Calculated properties

According to PBE+D3(BJ), Au5Sb (R32, no. 155) (remark: doubtful) has a N(E) within ~0.4 eV of E_F of 0.288 states/eV per atom.

At the LDA level, a Zn_{Al} center (site 3 of 5) in WMoAl10 (P312, no. 149) (on 1 of 30 sublattice sites) shows a substitutional energy of 0.35 eV.

According to LDA, As substituting for Si in VSi2 (P3112) (1 in 18) has a N(E) within ~0.4 eV of E_F of 0.468 states/eV per atom.

According to PET-OMAD-S (machine-learned potential), a freestanding sheet of In4Te3S has a mixing enthalpy ΔH_mix with respect to InS and InTe in the same 2D structure of 6.067 meV/atom.

According to revPBE, TlPbI3 (Cmcm, no. 63) (remark: doubtful: it includes the strain energy of another functional's geometry) has a formation energy per atom of -0.70 eV atom⁻¹.

At the PBEsol level, Fe2Ni2AsP (R-3m, no. 166) shows a N(E) within ~0.2 eV of E_F of 0.989 states/eV per atom, a DOS spin polarization near E_F of -61.00 % and a largest on-site spin moment of 0.627 μ_B.

At the LDA level, the (101) surface of Fe2B (I4/mcm) (6.3 Å film) shows an average nearest-neighbor distance of 2.039 Å, a film thickness measured between the outermost atomic centers of 5.113 Å and a smallest interatomic separation of 1.980 Å.

According to PBEsol, a V_{Pd}⁰ center in fcc Pd (27-atom simulation cell, with respect to the elemental phases) has an E_f of 1.54 eV. Experiment gives Pd (fcc, Fm-3m) a vacancy formation energy of 1.85 eV.